First-principles data

| crystal | system | functional | result |
|---|---|---|---|
| sphalerite-structure AlN:Ga (16.7 at.% of cations) | zero stress, one Al40Ga8N48 special quasirandom structure (SQS) | r2SCAN+rVV10 | Bader charge of Al (average) 2.49 e; Bader charge of Ga (average) 1.63 e; Bader charge of N (average) -2.35 e |
| rock salt AlN with Sc on 37.5% of the cation sites | stress-free, one quasi-random Al30Sc18N48 cell | r2SCAN+rVV10 | Bader charge of Al (average) 2.52 e; Bader charge of Sc (average) 1.89 e; Bader charge of N (average) -2.29 e |
| wurtzite AlN alloyed with Zn and Zr at 8.33% and 8.33% of the cation sites, respectively | (0001) film, -3% biaxial strain, one Al40Zn4Zr4N48 SQS | r2SCAN+rVV10 | Bader charge of Al (average) 2.50 e; Bader charge of Zn (average) 1.09 e; Bader charge of Zr (average) 2.27 e; Bader charge of N (average) -2.36 e |
| layered hexagonal (held flat) Al0.67Sc0.33N with Ti on 4.17% of the cation sites and C on 4.17% of the anion sites | stress-free, one quasi-random Al30Sc16Ti2C2N46 cell | r2SCAN+rVV10 | Bader charge of Al (average) 2.51 e; Bader charge of Sc (average) 1.87 e; Bader charge of Ti (average) 1.96 e; Bader charge of N (average) -2.27 e; Bader charge of C (average) -2.34 e |
| wurtzite AlN containing 16.7 at.% boron relative to total cations | (0001) film, +3% biaxial strain, one Al40B8N48 SQS | r2SCAN+rVV10 | Bader charge of Al (average) 2.50 e; Bader charge of B (average) 2.21 e; Bader charge of N (average) -2.45 e |
| Mg-Ta co-doped h-BN-like AlN (16.7% Mg, 8.33% Ta of cation sites), constrained to be planar | +3% biaxial strain relative to the wurtzite phase's (0001) plane, one Al36Mg8Ta4N48 SQS cell | r2SCAN+rVV10 | Bader charge of Al (average) 2.52 e; Bader charge of Mg (average) 1.70 e; Bader charge of Ta (average) 2.55 e; Bader charge of N (average) -2.39 e |
| wurtzite AlN doped with 16.7% La on the cation sites, with the dopants aligned in continuous columns along the c axis | Al40La8N48 periodic cell, no epitaxial constraint, relaxed lattice | r2SCAN+rVV10 | Bader charge of Al (average) 2.48 e; Bader charge of La (average) 1.84 e; Bader charge of N (average) -2.38 e |
| Zn,O-codoped wurtzite Al0.67Sc0.33N with 8.33% of the cation sites occupied by Zn and 8.33% of the anion sites by O | zero stress, one Al28Sc16Zn4N44O4 special quasirandom structure (SQS) | r2SCAN+rVV10 | Bader charge of Al (average) 2.50 e; Bader charge of Sc (average) 1.90 e; Bader charge of Zn (average) 1.09 e; Bader charge of N (average) -2.25 e; Bader charge of O (average) -1.46 e |
| Zn-Ti co-doped h-BN-like AlN (25% Zn, 25% Ti of cation sites), constrained to be planar | zero stress, one Al24Zn12Ti12N48 special quasirandom structure (SQS) | r2SCAN+rVV10 | Bader charge of Al (average) 2.52 e; Bader charge of Zn (average) 1.16 e; Bader charge of Ti (average) 2.05 e; Bader charge of N (average) -2.06 e |
| P21/c Hf0.5Zr0.5O2 with 3.12% of the cations replaced by Al and 3.12% by Ta | zero stress, one Hf15Zr15AlTaO64 special quasirandom structure (SQS) | r2SCAN+rVV10 | Bader charge of Al (average) 2.60 e; Bader charge of Hf (average) 2.72 e; Bader charge of Zr (average) 2.68 e; Bader charge of Ta (average) 3.04 e; Bader charge of O (average) -1.35 e |
| wurtzite Al0.75Sc0.25N with Y on 8.33% of the cation sites | (0001) film at +2% biaxial strain, one quasi-random Al32Sc12Y4N48 cell | r2SCAN+rVV10 | Bader charge of Al (average) 2.49 e; Bader charge of Y (average) 1.98 e; Bader charge of Sc (average) 1.89 e; Bader charge of N (average) -2.30 e |
| wurtzite AlN with Y on 16.7% of the cation sites | stress-free, one quasi-random Al40Y8N48 cell | r2SCAN+rVV10 | Bader charge of Al (average) 2.49 e; Bader charge of Y (average) 1.97 e; Bader charge of N (average) -2.40 e |